{"compound": "rhombohedral neptunyl fluoride", "space_group": "R3̄m", "method": "HSE06+D3(BJ)", "net magnetization [Bohr magnetons per atom]": 0.20}
{"compound": "monoclinic SnZrSSe₃", "space_group": "P2₁/m", "method": "rev-vdW-DF2", "remark": "doubtful: the gap is so narrow that the bands may be inverted", "electron effective mass m* [m_e]": 0.75}
{"compound": "hexagonal tin carbide", "space_group": "P6₃/mmc", "method": "r2SCAN+rVV10", "formation energy [eV/atom]": 1.26}
{"compound": "ScHf3Co8", "space_group": "R3m", "method": "LAK", "remark": "doubtful: it includes the strain energy of another functional's geometry", "formation energy [eV/atom]": 0.07}
{"compound": "tetragonal ordered Ge₀.₅Si₀.₅O₂", "space_group": "I4₁md", "system": "(001)-plane biaxial strain: +1.5%", "method": "BEEF-vdW", "elastic strain energy [meV atom⁻¹]": 3.842, "mean in-plane stress (negative in compression) [GPa]": 4.887}
{"compound": "wurtzite indium nitride", "space_group": "P6₃mc", "system": "(0001)-plane biaxial strain: +1.5%", "method": "r²SCAN", "elastic strain energy [meV atom⁻¹]": 5.288, "mean in-plane stress (negative in compression) [GPa]": 3.728}
{"compound": "trigonal Y₂O", "space_group": "P3̄m1", "method": "BLYP", "computed Eg [eV]": 0.00}
{"compound": "tetragonal CuSn₃O₄", "space_group": "I4mm", "method": "r2SCAN+D3(BJ)", "remark": "not the ground state", "net magnetization [Bohr magnetons per atom]": 0.12}
{"compound": "rhombohedral BaAl₂GeO₆", "space_group": "R3̄", "method": "PBEsol", "V/N [Å^3/atom]": 13.1}
{"compound": "tetragonal MgIr₂Ga₂", "space_group": "P4/mbm", "system": "P = 1.5 GPa", "method": "LDA", "D(E) averaged from about 0.2 eV below to about 0.2 eV above EF [states/eV per atom]": 0.241}
{"compound": "tetragonal Hf₉Co₁₁", "space_group": "I4/m", "method": "MACE-MPA-0 (machine-learned potential)", "VRH shear modulus G [GPa]": 47.72, "VRH-averaged elastic modulus E [GPa]": 129.7, "elastic constant C11 [GPa]": 220.5, "elastic constant C12 [GPa]": 114.0, "elastic constant C13 [GPa]": 120.1, "elastic constant C33 [GPa]": 228.5}
{"compound": "rhombohedral CaTl₂Se₂O₈", "space_group": "R3̄m", "system": "constrained to the SrTl₂Se₂O₈ lattice", "method": "r²SCAN", "electron effective mass m* [m_e]": 0.73}